{"compound": "one Cl2 molecule on free-standing monolayer h-BN with a pyrene-shaped 16-atom pore (four fused rings) whose 10 edge atoms are each terminated by one H", "system": "the relaxed defect's two sides differ, and one is called the upper, in its physisorption well on the way in from above", "method": "r²SCAN+rVV10", "remark": "the molecule can also react with the sheet", "maximum displacement d_max of any atom in the sheet [Å]": 0.30, "total spin magnetic moment [Bohr magnetons]": 0.00}